Calculated properties

| compound | space group | system | theory | calculated E_g [eV] | measured |
|---|---|---|---|---|---|
| ordered Sn₀.₅Si₀.₅O₂ | C2 | under biaxial strain of -1.5% in the (100) plane | HSE06@PBE | 4.68 | - |
| ordered Hg₀.₅Zn₀.₅S | P3m1 | - | B3LYP | 1.68 | - |
| ordered BaHf₀.₅Zr₀.₅O₃ | Fm3̄m | +3% [110] uniaxial strain, lateral dimensions fixed | RPBE | 3.12 | - |
| ordered Tm₂Mg₀.₅Hg₀.₅S₄ | F4̄3m | - | DFT (LDA) | 0.00 | - |
| Al₂InSb₃ | I4̄m2 | using the GaAl₂Sb₃ cell parameters | PBE0 | 2.24 | - |
| NaC | I41/acd | - | PBE0@PBE | 5.37 | - |
| O₅SnW | Pm | uniaxial [001] strain of +2.4% | HSE06@PBE | 2.03 | - |
| PbS₄SiZn | R3m | under biaxial strain of -1.5% in the (0001) plane | PBE+D3(BJ) | 0.00 | - |
| RuCoNi2 | C2/m | - | DFT (LDA) | 0.00 | - |
| ordered ZrS₁.₈Se₀.₂ | P3m1 | - | HSE06@PBE | 1.20 | - |
| Cd2SSe | P3m1 | - | HSE03 | 1.44 | - |
| BaSrTi2O6 | Pm | +1.6% biaxial strain in the (100) plane | DFT-PBE | 1.85 | Ba0.5Sr0.5TiO3 (alloy, Pm-3m): optical gap 3.05 eV (film, spin-coated at 5500 rpm on Si, annealed at 850 C, Tauc plot from reflectance) |